- CuBSe2 [Pna21], 600 K: DFT (r2SCAN) median free path (heat carriers) 69 nm, median speed (heat carriers) 2.8 km/s, median lifetime (heat carriers) 20 ps
- Cs3BAs2 [C2/c], conduction-band electrons: HSE06 + SOC Seebeck coefficient at 900 K (doping 1e+18 per cm³) -665 μV/K, Seebeck coefficient at 900 K (doping 1e+19 per cm³) -467 μV/K, Seebeck coefficient at 900 K (doping 1e+20 per cm³) -273 μV/K, Seebeck coefficient at 900 K (doping 1e+21 per cm³) -94 μV/K
- iron(II,III) oxide [Imma], Fe 2p3/2: r2SCAN+U binding energy from the valence band top 710.53 eV
- BiIn2Se4I [Pnma], 300 K: r2SCAN+rVV10 median free path (heat carriers) 11 nm, median speed (heat carriers) 1.2 km/s, median lifetime (heat carriers) 9.8 ps
- fluorite neptunium dioxide: r2SCAN and HSE06 static dielectric constant 19.4
- strontium lutetium oxide [Cmcm]: DFT (r2SCAN) rms displacement along one axis at 298 K (Sr) 0.078 Å, rms displacement along one axis at 298 K (Lu) 0.065 Å, rms displacement along one axis at 298 K (O) 0.077 Å
- indium(III) chloride [C2/m]: r2SCAN+rVV10 mean on site force constant (In) 167 N/m, mean on site force constant (Cl) 83 N/m
- tantalum [Im-3m], 300 K: DFT (r2SCAN) frequency below which heat is carried (50%) 107 cm-1, frequency below which heat is carried (90%) 141 cm-1
- Sb2TeS5 [Cmcm]: r2SCAN + SOC (remark: The undoped crystal's own electrons and holes change the coefficient by 10 μV/K or more up to 10¹⁹ per cm³ at 600 K and up to 10²⁰ at 900 K, and the second set's often at heavier doping and lower temperature too. Those values, of which some even have their sign reversed, hang on the gap, and on giving electrons and holes the same relaxation time. r2SCAN usually makes a gap too narrow. HSE06 gives these bands a gap of 0.65 eV) undoped Seebeck coefficient (300 K) -413 μV/K, undoped Seebeck coefficient (600 K) -266 μV/K, undoped Seebeck coefficient (900 K) -218 μV/K
- GaS [R-3m], holes: HSE06 + SOC Seebeck coefficient at 600 K (doping 1e+18 per cm³) 574 μV/K, Seebeck coefficient at 600 K (doping 1e+19 per cm³) 377 μV/K, Seebeck coefficient at 600 K (doping 1e+20 per cm³) 187 μV/K, Seebeck coefficient at 600 K (doping 1e+21 per cm³) 51 μV/K
- Ru2SbAs3 [Pm]: DFT (r2SCAN) strongest infrared line 208 cm-1, strongest infrared line's intensity 958 km/mol, total infrared intensity 3562 km/mol, highest polar longitudinal frequency 318 cm-1
- ZnS [P63mc], electrons: r2SCAN + SOC Seebeck coefficient at 300 K (doping 1e+18 per cm³) -296 μV/K, Seebeck coefficient at 300 K (doping 1e+19 per cm³) -119 μV/K, Seebeck coefficient at 300 K (doping 1e+20 per cm³) -32 μV/K
- Sr6ScGa(BO3)6 [R-3]: DFT (r2SCAN) electron Frohlich coupling 17.1, hole Frohlich coupling 12.8, mean longitudinal polar phonon 59 meV
- BaCoTeO6 [C2], 600 K: r2SCAN+U frequency below which heat is carried in 100 nm grains (50%) 69 cm-1, frequency below which heat is carried in 100 nm grains (90%) 259 cm-1
- AsTe [P-3m1]: r2SCAN+rVV10 (remark: has imaginary modes; may be too low, without LO-TO splitting) highest phonon frequency 230 cm-1
- ScNbNi2Sn2 [R3m], 600 K: DFT (r2SCAN) frequency below which heat is carried in 100 nm grains (50%) 85 cm-1, frequency below which heat is carried in 100 nm grains (90%) 144 cm-1